Calculated properties

formula  space group  case  observed  functional  result
TiMoN₂  #187  -  -  PBEsol  density 7.509 g/cm³; mean distance to the nearest neighbour 2.124 Å; lattice constant a 2.866 Å; lattice constant c 5.343 Å; mean distance from the Ti site to its 6 nearest neighbours 2.131 Å
Al₄AsPSb₂  #1  -  -  PBE  density 3.664 g/cm³; mean distance to the nearest neighbour 2.495 Å; lattice constant a 7.240 Å; lattice constant b 7.245 Å; lattice constant c 9.365 Å
MoSi2  P6/mmm  -  MoSi2 (tetragonal, I4/mmm): density = 6.24 g/cm³ (X-ray density)  PBEsol  density 6.171 g/cm³; mean distance to the nearest neighbour 2.507 Å; lattice constant a 4.289 Å; lattice constant c 2.570 Å; shortest distance from Mo to another atom 2.570 Å
In₂GaAlN₄  #42  -  -  r²SCAN  density 6.059 g/cm³; mean distance to the nearest neighbour 1.979 Å
Fe₂PtPd  #25  AFM, alternating (010) planes  -  PBEsol  density 13.02 g/cm³; mean distance to the nearest neighbour 2.563 Å
MgCu₄O₅  #160  -  -  PBE  density 5.063 g/cm³; mean distance to the nearest neighbour 1.957 Å; lattice constant a 3.224 Å; lattice constant c 39.18 Å; mean distance from the Cu site to its 4 nearest neighbours 1.970 Å
Cd₄ZnO₅  #87  -  -  PBE  density 7.594 g/cm³; mean distance to the nearest neighbour 2.256 Å; lattice constant a 7.420 Å; lattice constant c 4.727 Å; mean distance from the Cd site to its 6 nearest neighbours 2.382 Å
Zr₂SiO₃  #187  -  -  PBEsol  density 5.533 g/cm³; mean distance to the nearest neighbour 2.266 Å; lattice constant a 3.052 Å; lattice constant c 9.619 Å; mean distance from the Si site to its 12 nearest neighbours 2.896 Å
PbOSe  #198  -  -  PBEsol  density 8.661 g/cm³; mean distance to the nearest neighbour 2.430 Å; lattice constant a 6.142 Å; mean distance from the Pb site to its 3 nearest neighbours 2.240 Å
WReO₆  #123  -  -  LDA  density 7.222 g/cm³
GaS  #225  -  GaS (P63/mmc): density = 3.86 g/cm³ (298 K)  PBE  density 4.620 g/cm³; mean distance to the nearest neighbour 2.635 Å; lattice constant a 5.270 Å; mean distance from the S site to its 6 nearest neighbours 2.635 Å
SrCoOSe  #63  -  -  PBEsol  density 5.728 g/cm³; mean distance to the nearest neighbour 2.206 Å; lattice constant a 3.832 Å; lattice constant b 12.63 Å; lattice constant c 5.787 Å; mean distance from the Sr site to its 10 nearest neighbours 2.978 Å
MnNi₂Si  #123  -  -  PBEsol  density 7.350 g/cm³; mean distance to the nearest neighbour 2.404 Å
zinc-blende ZnTe  -  -  density = 5.65 g/cm³, a = 6.101 Å (zincblende, 298 K)  PBEsol  density 5.745 g/cm³; mean distance to the nearest neighbour 2.626 Å; lattice constant a 6.065 Å; mean distance from the Zn site to its 4 nearest neighbours 2.626 Å
Sr₂ZrHfO₆  #25  -  -  PBEsol  density 6.417 g/cm³; mean distance to the nearest neighbour 2.160 Å; lattice constant a 4.104 Å; lattice constant b 8.212 Å; lattice constant c 4.153 Å; mean distance from the Hf site to its 5 nearest neighbours 2.046 Å
NbMo  #221  -  -  PBE  density 9.330 g/cm³; mean distance to the nearest neighbour 2.795 Å; lattice constant a 3.227 Å; mean distance from the Nb site to its 8 nearest neighbours 2.795 Å
Mo₂VWS₈  #187  -  -  PBE+D3(BJ)  density 5.525 g/cm³; mean distance to the nearest neighbour 2.386 Å; lattice constant a 3.148 Å; lattice constant c 23.92 Å; mean distance from the W site to its 6 nearest neighbours 2.406 Å
Ge2V3C3Sn2  P3m1  -  -  PBE  density 5.587 g/cm³; mean distance to the nearest neighbour 2.116 Å; lattice constant a 3.398 Å; lattice constant c 16.98 Å; mean distance from the V site to its first shell of neighbours 2.070 Å
HfMoC₂  #123  -  -  PBEsol  density 11.19 g/cm³; mean distance to the nearest neighbour 2.221 Å; lattice constant a 3.157 Å; lattice constant c 4.441 Å; mean distance from the Mo site to its 6 nearest neighbours 2.229 Å
AlGaN₂  #12  -  -  rev-vdW-DF2  density 3.343 g/cm³; mean distance to the nearest neighbour 1.815 Å; lattice constant a 15.30 Å; lattice constant b 3.151 Å; lattice constant c 5.507 Å; β of the conventional cell 111.0 °
InN  #187  -  InN (hexagonal, P63mc): density = 6.89 g/cm³  r²SCAN  density 8.188 g/cm³; mean distance to the nearest neighbour 2.361 Å; lattice constant a 3.216 Å; lattice constant c 2.916 Å; shortest distance from In to another atom 2.361 Å
Y₃Ga₂AlN₆  #8  -  -  PBEsol  density 5.065 g/cm³; mean distance to the nearest neighbour 2.009 Å; lattice constant a 12.31 Å; lattice constant b 3.471 Å; lattice constant c 8.060 Å; β of the conventional cell 100.1 °
IrCoNi₆Si₈  #6  -  -  PBEsol  density 7.098 g/cm³; mean distance to the nearest neighbour 2.278 Å; lattice constant a 5.151 Å; lattice constant b 3.315 Å; lattice constant c 11.34 Å; β of the conventional cell 90.11 °
MnCrP₈  #5  -  -  PBEsol  density 4.027 g/cm³; mean distance to the nearest neighbour 2.216 Å; lattice constant a 5.121 Å; lattice constant b 10.58 Å; lattice constant c 5.790 Å; β of the conventional cell 111.2 °